Calculated properties

Q: What does HISS give for Ge substituting for Si (site 4 of 5) in RuNi4Si10 (R-3m) (10% Ge)?
A: The average DOS within approximately ±0.4 eV of the Fermi level is 0.175 states/eV per atom.

Task: estimate the DFT-HSE06 result for the Bi_V defect in a sheet of HfVS2Se2 (1 of 6 replaced).
Answer: work function φ 6.31 eV

Task: estimate the AM05 result for the Mn_Mo defect in cubic BaMoO3 (1 of 8 replaced).
Answer: average DOS within approximately ±0.4 eV of the Fermi level 0.373 states/eV per atom, net spin magnetisation per cell 5.394 μ_B and maximum site-projected spin moment 4.092 μ_B

Task: estimate the r²SCAN+D3(BJ) result for an atomically thin sheet of Hf2SnS4Se2 (No. 8) (1 ML).
Answer: mh* (harmonic average over directions) 0.350 m_e

Q: What does DFT-PBEsol give for a (001) film of Cr2Rh5 (about 10 Å thick ({11-23} on the underlying hexagonal axes), with Au for the outermost Rh) (remark: doubtful)?
A: The average DOS within approximately ±0.2 eV of the Fermi level is 1.162 states/eV per atom, the DOS spin polarization near EF is 5.28 % and the maximum site-projected spin moment is 2.647 μ_B.

Q: What does DFT-PBEsol give for the neutral V_Al defect in Fe3Al2Si (No. 194) (calculated in a cell of 36 atoms)?
A: The average displacement of first-nearest-neighbor atoms away from the defect site is -0.027 angstrom and the largest displacement magnitude among host-lattice atoms is 0.287 angstrom.

Task: estimate the DFT-HSE06 result for TlIn2WO3F3 (R3).
Answer: median energy of optical transitions 6.606 eV

Q: What does PET-OMat-S (machine-learned potential) give for Mg2ZnCdS4 (Cm)?
A: The Hill shear modulus is 21.19 GPa, the E_Hill is 56.52 GPa, the Γ-point frequency of the computational cell's topmost phonon branch is 354.6 cm^-1, the energy relative to the composition-weighted average of MgCdS2 and MgZnS2 in their Cm forms is 2.444 meV/atom, the VRH Poisson's ratio is 0.334 and the speed of sound (longitudinal, polycrystalline) is 5.158 km/s.

Q: What does DFT-HSE06 give for the N_O defect in molybdenum trichloride oxide (No. 5) (1 of 6 replaced) (remark: doubtful)?
A: The computed width of the largest electronic gap close to EF is 1.544 eV.

Task: estimate the DFT (LDA) result for the Pd_Y defect in M-yttrium orthotantalate (1 of 4 replaced).
Answer: net spin magnetisation per cell 1 μ_B and maximum site-projected spin moment 0.557 μ_B

Q: What does DFT-HSE06 give for the (101) RbAuS2 surface (No. 127) (14.5-Å-thick slab)?
A: The computed direct gap Eg,dir is 1.938 eV.

Q: What does DFT-PBEsol give for the (110) Fe5AlSi4 surface (No. 123) (7.8-Å-thick slab)?
A: The nearest-neighbor distance averaged over all atoms is 2.332 angstrom, the slab thickness between the outermost nuclei is 6.053 angstrom and the min. internuclear distance is 2.295 angstrom.

Task: estimate the r²SCAN+SOC result for the (110) CoNiCuAl surface (No. 216) (4.0-Å-thick slab).
Answer: average DOS within approximately ±0.2 eV of the Fermi level 0.588 states/eV per atom, maximum site-projected spin moment 1.638 μ_B and maximum magnitude of the site-projected orbital moment 0.059 μ_B

Task: estimate the r²SCAN+SOC result for the neutral Al_Y defect in Y2Au3Al4Sn (No. 115) (40-atom cell, chemical potentials of the pure elements).
Answer: energy of formation 3.65 eV

Q: What does rVV10 give for the (010) Sc3NiZn2 surface (No. 65) (20.6-Å-thick slab)?
A: The computed band gap is 0.00 eV.

Q: What does PET-OMat-S (machine-learned potential) give for the Sr_Ba defect (9-fold site) in BaSi2-type barium digermanide (1 of 16 replaced)?
A: The substitution energy E_sub is 0.13 eV.

Q: What does HSEsol+SOC give for the (010) Cs3IrF6 surface (No. 12) (12.8-Å-thick slab)?
A: The computed band gap is 3.09 eV.

Task: estimate the DFT (LDA) result for the neutral V_Se defect (site 2 of 3) in MgZn7S5Se3 (No. 156) (48-atom cell, chemical potentials of the pure elements) (remark: doubtful: it includes the strain energy of another functional's geometry).
Answer: energy of formation 3.64 eV

Q: What does r²SCAN+rVV10 give for the Ga_Ge defect in Ni5Al2Ge (No. 12) (1 of 4 replaced) (remark: doubtful: it includes the strain energy of another functional's geometry)?
A: The substitution energy E_sub is -0.30 eV.

Task: estimate the MS1 result for Ni2B (Pnma).
Answer: average DOS within approximately ±0.4 eV of the Fermi level 0.598 states/eV per atom

Task: estimate the DFT-PBEsol result for the (100) MnPt2Cu6 surface (No. 12) (21.0-Å-thick slab) (remark: not the ground state).
Answer: average DOS within approximately ±0.2 eV of the Fermi level 0.422 states/eV per atom, DOS spin polarization near EF -5.37 % and maximum site-projected spin moment 3.485 μ_B

Q: What does DFT-r2SCAN give for neutral vanadium on the W site in ZrV4W (No. 216) (24-atom cell, chemical potentials of the pure elements)?
A: The energy of formation is 0.79 eV.

Q: What does r²SCAN+SOC give for the neutral Sn_Pd defect in SrPdSn3 (No. 107) (calculated in a cell of 25 atoms)?
A: The average DOS within approximately ±0.4 eV of the Fermi level is 0.320 states/eV per atom.

Task: estimate the DFT-PBEsol result for the (010) LaNi2Zn5 surface (No. 71) (3.6-Å-thick slab).
Answer: average DOS within approximately ±0.2 eV of the Fermi level 0.339 states/eV per atom

Q: What does DFT-r2SCAN give for the (100) Hf2Nb3C2N3 surface (No. 12) (9.2-Å-thick slab)?
A: The specific surface energy is 3.68 J/m2.

Task: estimate the MS-PBEl result for ZrW2CrMo2N6 (No. 149) (remark: doubtful: the cell and its end members may not have kept one structure).
Answer: energy relative to the composition-weighted average of ZrW2Mo3N6 and ZrW2Cr3N6 in their P312 forms 29.04 meV/atom

Q: What does r²SCAN+SOC give for K substituting for Cs in Cs2AsBr5 (I4mm) (1 in 8) (remark: doubtful: it includes the strain energy of another functional's geometry)?
A: The substitution energy E_sub is 0.39 eV.

Q: What does DFT-HSE06 give for the (110) Pb2Sn4S3Se3 surface (No. 10) (10.8-Å-thick slab)?
A: The E_vac − E_VBM is 4.85 eV.

Q: What does DFT-HSE06 give for a neutral Ru vacancy in BaRuIrGe2 (I-4m2) (25-atom cell, from the pure elements) (remark: doubtful: it includes the strain energy of another functional's geometry)?
A: The energy of formation is 1.27 eV.

Task: estimate the HSE06+D3(BJ) result for TiTe5 (Cmcm) (remark: doubtful).
Answer: average DOS within approximately ±0.4 eV of the Fermi level 0.140 states/eV per atom

Task: estimate the DFT-r2SCAN result for I substituting for Te in SnTe2 (Pa-3) (1 in 16).
Answer: unit-cell parameter a 7.612 angstrom, mean dopant-site bond length (CN = 4) 3.312 angstrom and atomic volume change ΔΩ/Ω0 0.183 %

Task: estimate the PET-OMat-S (machine-learned potential) result for the Ga_Ge defect (site 1 of 2) in SrLaRu2Ge2 (No. 99) (1 of 8 replaced).
Answer: substitution energy E_sub 0.53 eV